GGA-PBE run on germanium [Ia-3] finished: lattice parameter a = 7.063 Å [expt.: a = 6.932 Å (BC8, 298 K, metastable, recovered from high pressure, powder X-ray diffraction)]
GGA-PBE run on Cd3Hg2Te5 [I-4m2] finished: lattice parameter a = 4.696 Å, lattice constant c = 33.10 Å
rVV10 run on SnHgSeTe [Pm], As substituting for Se (next to 1 Hg and 5 Sn), under -1.6% of biaxial strain in the (100) plane ({100} on the underlying tetragonal axes), 25% As finished: lattice parameter a = 4.366 Å, lattice constant b = 4.261 Å, lattice constant c = 12.33 Å, average distance from the dopant site to its 6 nearest neighbors = 2.987 Å, volume change per atom = -1.200 %
GGA-PBEsol run on manganese aluminum [Pm-3m], Cd-for-Al substitution (Cd(Al)), 1 out of 16 finished: lattice parameter a = 2.932 Å, average distance from the dopant site to its 8 nearest neighbors = 2.604 Å, volume change per atom = 1.859 %
PBE+D3(BJ) run on BiSb3Se2Te4 [Cm] finished: lattice parameter a = 19.71 Å, lattice constant b = 4.207 Å, lattice constant c = 7.297 Å, theoretical density = 6.871 g/cc, mean distance to the closest neighbouring atom = 2.983 Å, lattice parameter β (conventional cell) = 97.00 °
r²SCAN run on Pb3S2Se [P-1] finished: lattice parameter a = 4.273 Å, lattice constant b = 8.545 Å, lattice constant c = 9.554 Å
GGA-PBEsol run on HfZrTi2O8 [P2] finished: lattice parameter a = 5.468 Å, lattice constant b = 5.481 Å, lattice constant c = 5.746 Å, theoretical density = 5.390 g/cc, mean distance to the closest neighbouring atom = 1.946 Å, lattice parameter β (conventional cell) = 118.0 °
r2SCAN+rVV10 run on Ge2SeTe [Pmc21] finished: lattice parameter a = 3.981 Å, lattice constant b = 4.597 Å, lattice constant c = 11.44 Å, theoretical density = 5.584 g/cc, mean distance to the closest neighbouring atom = 2.600 Å, average interlayer spacing = 5.718 Å